Calculated properties

Compound; Symmetry; System; Method; Remark; Result
cubic W; Pm-3n; vacancy-assisted hafnium migration, on the W sublattice, in a pair with one W vacancy; PBEsol on r2SCAN geometries; the same calculation in r2SCAN missed its lab check on differences between solutes; "activation energy for diffusion including vacancy formation, thermal equilibrium vacancies 6.71 eV; E_a for diffusion at constant c_v 2.96 eV"
regular Al-O bond near the interface of Al2SiO5 on GaN(0001); -; 1.4 Å into the amorphous Al2SiO5 from interface 1, the Ga face, (0001), of GaN against Al2SiO5, total charge 0, reaction: among the atoms of Al-O + HF, a step that breaks O-H, O-Al, O-Al, Al-F, Al-O and Al-F and forms O-H, Al-O, Al-F and Al-O; HISS; "one path at one site in one model; a more direct path may be much lower; an end point may not be fully relaxed; more than one step, with one saddle converged; the path dips below its end; not checked against measurements"; E_a,rev 0.73 eV
amorphous phase of In-Ga-Zn-O with 1:1:2 cation stoichiometry; -; "O atom (bonded to 1 In, 1 Ga and 1 Zn; 3.13 Å from the defect) at an O vacancy (charge 0; the missing O was bonded to 1 Ga and 3 Zn; nearest metals Ga at 1.4 Å, Zn at 1.7 Å, Zn at 1.7 Å, Zn at 2.3 Å and Zn at 3.3 Å)"; HSE06 on r2SCAN geometries; "such values missed their lab check; a learned potential made the glass"; ¹⁷O quadrupole coupling constant (C_Q) 4.29 MHz
reaction Si2H6* → 2 SiH3* on Si-terminated tetragonal MoSi2(112) precovered with 3.6 (Cp) per nm²; -; slab area 1.65 × 10⁻¹⁴ cm² per cell; optB88-vdW//rev-vdW-DF2; "not checked against measurements; the layer rearranges into a higher form than its reference, and a lower one may exist; the search may have missed a lower arrangement of the layer"; ΔE_r (each adsorbed species calculated separately) 0.00 eV
inward diffusion of H at the Ru(10-11) surface; -; the most weakly bound atom of an adsorbed layer of 15.1 H atoms/nm² (10 per cell), with the others left on the surface, from its most stable site on the surface to that up to 2.15 Å deep, no tunneling; BEEF-vdW + harmonic transition-state theory on rescaled rev-vdW-DF2 geometries and vibrations; "not checked against measurements; the saddle leads to a state with another adatom moved"; "log10 k (k in s⁻¹) at 200 °C -0.7; log10 k (k in s⁻¹) at 300 °C 1.7; log10 k (k in s⁻¹) at 400 °C 3.4"
gaseous Cu(nacnac)(CNMe); -; name: (N,N'-dimethyl-2,4-pentanediiminato)(methyl isocyanide)copper; r2SCAN-D4//ωB97X-D3(BJ); not checked against measurements; "vertical ionization energy 6.11 eV; adiabatic ionisation energy 6.10 eV"
amorphous Ga-Zn oxide (Ga:Zn = 1:5); -; "Zn atom (bonded to 4 O; 3.86 Å from the defect) at interstitial H (charge -1; as a hydroxyl; nearest metals Zn at 2.5 Å, Zn at 2.5 Å, Zn at 3.3 Å, Zn at 3.4 Å and Zn at 3.6 Å)"; r2SCAN; "such values missed their lab check; a learned potential made the glass; it may ionize in a larger cell; metals trap two of the electrons, and in HSE06 such forms are almost never as stable as charge +1"; "C_Q (e²qQ/h) of ⁶⁷Zn 20.7 MHz; EFG asymmetry parameter η 0.71"
amorphous SnO2 containing an H_i defect; -; charge -1, as a hydroxyl whose O is bonded to Sn at 2.01 Å, with the next O 2.57 Å from H; r2SCAN; "a learned potential made the glass; this method's wavenumbers just missed their lab check"; "calculated harmonic O-H stretch frequency 3365 cm⁻¹; O–H distance 0.982 Å; net charge on H by Bader partitioning 0.54 e"
hydroxylated (-111) surface of monoclinic HfO2 with 2.3 terminal OH/nm² and 2.3 bridging OH/nm²; -; "band of the O-H stretch of hydrogen-bonded OH bonded to two Hf (the lower in wavenumber of 2 such; one mode per cell) at the reacting site after the step O-H* + MoOCl4 → O-MoOCl3* + HCl, computational cell 1.3 nm² in area"; PBEsol; "not checked against measurements; other bonds also changed, which the equation doesn't show; the product may have lower forms; rough, from few k-points"; integrated IR absorption intensity per cell, summed over both in-plane polarisations 2600 km/mol
NH2- and NH-terminated a-Si3N4 (rearranged structure); -; one impact of a neutral 35 eV Ar atom, along the normal, aimed 0.1 Å from the highest Si atom, closest distance of the line 0.60 Å to H 0.7 Å above the top and 0.66 Å to N at the top, with the slab at 0 K, depths taken from the host's highest atom, positive beneath, negative above; r2SCAN molecular dynamics; "the total energy wasn't well conserved; one trajectory, not a mean; a learned potential made the glass"; "E_k(slab) after 1 fs 0.00 eV; E_k(slab) after 6 fs 0.00 eV; E_k(slab) after 11 fs 0.04 eV; E_k(slab) after 16.1 fs 1.46 eV; E_k(slab) after 21.2 fs 6.27 eV; E_k(slab) after 22.6 fs 8.24 eV"
F-modified Al(100) (3.1 F nm⁻² added to the bare surface); -; recoil ejection of AlF from the surface, kick along the outward normal to the group AlF as a whole with ligands that it shared with its neighbours, which has 7 Al-Al and 1 F-Al bonds to the surface and whose Al lies 3.82 Å below the highest atom, 1.27 nm² cell at 0 K; r2SCAN+rVV10 on r2SCAN geometries; the same calculation in r2SCAN missed its lab check on differences between elements' cohesive energies; rigid separation energy of neutral AlF from the surface (no atoms relaxed) 5.13 eV
H2 on 4H-SiC(0001) terminated by one H atom per surface Si atom; -; non-dissociative adsorption, θ = 1.02 nm⁻²; RPBE-D3//r2SCAN+rVV10; not checked against measurements; E_ads (negative for stable adsorption) -0.05 eV
Sc at the Σ5 (001) twist grain boundary in bcc Mo; -; one solute per 0.99 nm² of GB, occupying the Mo site that is most compressed; r2SCAN; this method missed its lab check; segregation energy relative to a substitutional site in bulk Mo (negative = favorable segregation) 0.34 eV
an extra B atom in amorphous Ti35Al15N50; -; in one cell, at the most stable site, with nearby atoms N 1.44, N 1.46, N 1.53, Ti 2.39, Al 2.41 Å away, without zero-point energy; PBEsol on rescaled r2SCAN geometries; "not checked against measurements; the glass itself settled at a site, which makes this unsure; a most stable site has a host atom moved to another place, and a lower one may have been missed; a learned potential made the glass"; heat of solution per atom at the most favorable site, relative to α-rhombohedral B -1.48 eV
Si(001)–SiO2 interface subjected to a biaxial compression of 1.5%; -; "Si dangling bond (backed by three Si) (charge 0; spin moment 1 μB; 0.9 Å into the Si from the interface; nearest its centre are Si at 0.0 Å, Si at 2.3 Å and Si at 2.3 Å) in a stack"; PBEsol on HSE06 geometries; "atoms' shifts narrowly missed their lab check; one small model of the interface"; "defect-induced initial-state ΔE_B(Si 2p) for one atom at a distance of 0.0 Å from the defect center 0.26 eV; defect-induced ΔE_B(Si 2p) (initial state, averaged over 2 atoms 2.3 Å from the defect center) 0.02 eV; defect-induced initial-state ΔE_B(Si 2p) for one atom at a distance of 2.4 Å from the defect center 0.08 eV; defect-induced initial-state ΔE_B(O 1s) for one atom at a distance of 3.2 Å from the defect center 0.03 eV; defect-induced initial-state ΔE_B(O 1s) for one atom at a distance of 3.3 Å from the defect center 0.01 eV; defect-induced ΔE_B(Si 2p) (initial state, averaged over 2 atoms 3.4 Å from the defect center) 0.03 eV"
thermal ALD of CoSi2 on Co/Si-terminated CoSi2(110) using Co(CO)3(NO) and then SiH3CH3; -; doses: 10 Pa for 2 s then 100 Pa for 10 s, with 5 s purges; a mean-field microkinetic model on r2SCAN+rVV10//rev-vdW-DF2 (worse than guessing on published processes); "this model missed its lab check; the model has no sink for the precursor's carbon, so any that stays limits growth; saturation is unsure, as dense layers rebuild the surface; no growth of CoSi2, with solid C favoured; that may be false, as this functional puts deposition too far uphill"; "net growth per cycle (GPC) of Co at 200 °C 0.00 atoms/nm²; net growth per cycle (GPC) of Si at 200 °C 0.00 atoms/nm²; net growth per cycle (GPC) of Co at 300 °C 0.00 atoms/nm²; net growth per cycle (GPC) of Si at 300 °C 0.00 atoms/nm²"
aqueous cleavage of the Si-Ge bond of Si(OH)-Ge at a corner of a ten-atom cage cut from silicon and capped with H, as on a (111) face, with Si elsewhere (a cluster model of SiGe) by HF; -; 3 additional explicit water molecules, 1 M etchant, associative mechanism; r2SCAN-D4/SMD//B3LYP-D4; "this method missed its lab check; the change with temperature is unreliable; rough, as its top isn't a saddle; ωB97M-V's barriers for Ge and SiGe are far above those from measured etch rates"; decadic logarithm of the Eyring–Polanyi rate per bond in s⁻¹ at 80 °C with etchant at 1 mol dm⁻³ 2.1
monolayer of SnTe isostructural with SnS; -; at -2% strain along the zigzag axis with the other axis held, in a form that is relaxed from a start with the two planes slid opposite ways, and the metals close together between the chalcogens, on the polar form's lattice; r2SCAN+rVV10; not checked against measurements; E − E_polar 107.69 meV per 4-atom cell
hydroxylated α-Al2O3(1-102) surface with 4.1 terminal and 4.1 bridging OH groups per nm²; -; "band of the bend of OH bonded to three Al (mixed with the Al-O stretch of O bonded to three Al and Hf; the 4th highest in wavenumber of 4 such; one mode per cell) at the reacting site after the step O-H* + HfCl4 → O-HfCl3* + HCl, computational cell 1.2 nm² in area"; r2SCAN+rVV10; "not checked against measurements; the product may have lower forms; less sure, as it couples to atoms that were held"; I_IR per cell (E ⊥ surface) 24 km/mol
tetragonal SrTiO3; I4/mcm; nickel-on-titanium substitution, charge -1, spin 1/2, about C1 symmetry, nucleus: Ni with 6 O at 1.90 to 2.06 Å, part of the defect and with the most spin; DD-PBE0 on HSE06 geometries; some of the distortion may be the host's own; N↑ − N↓ in the atom's Voronoi cell 0.890 electrons
F migration toward the Si/Ti-terminated (210) face of TiSi from just beneath it; -; axes b < c < a, the most weakly bound atom of an adsorbed layer of 5.1 F atoms/nm² (5 per cell), with the others left on the surface, from its most stable site 2.15 to 4.3 Å deep to that up to 2.15 Å deep; RPBE + harmonic transition-state theory on rescaled rev-vdW-DF2 geometries and vibrations; not checked against measurements; "log10 k (k in s⁻¹) at 200 °C 4.3; log10 k (k in s⁻¹) at 300 °C 5.9; log10 k (k in s⁻¹) at 400 °C 6.9"
isolated Zn adatom on Pd(100); -; -; transition-state theory on RPBE with PBEsol's prefactor; "the same calculation in r2SCAN+rVV10 missed its lab check on barriers; the slab's magnetism may be an artefact; the prefactor is assumed, and may be tenfold off"; "exchange rate per path with a surface atom at 25 °C 0.60 s⁻¹; exchange rate per path with a surface atom at 100 °C 230 s⁻¹; exchange rate per path with a surface atom at 250 °C 200000 s⁻¹; exchange rate per path with a surface atom at 400 °C 8.8e+06 s⁻¹"
Ru(acac)2(CO)2 adsorbed on Al/Ru-terminated RuAl(110); -; acac: acetylacetonate; r2SCAN+rVV10//rev-vdW-DF2; "the same calculation in rev-vdW-DF2 missed its lab check on binding energies; the slab's lower magnetic state isn't used"; "free energy of adsorption with harmonic vibrational contributions at 200 °C and 10 Pa -2.02 eV; free energy of adsorption with harmonic vibrational contributions at 300 °C and 10 Pa -1.65 eV; free energy of adsorption with harmonic vibrational contributions at 400 °C and 10 Pa -1.27 eV"
amorphous Ga-Zn oxide (Ga:Zn = 2:1); -; Zn atom (bonded to 4 O at 1.91 to 2.06 Å), defect-free, quenched sample 8; LAK on r2SCAN geometries; "such values missed their lab check; a learned potential made the glass"; C_Q (e²qQ/h) of ⁶⁷Zn 37.0 MHz